## ThTe4 in P4/mcc
r2SCAN+rVV10 results
magnetic moment: 0.0 μB per atom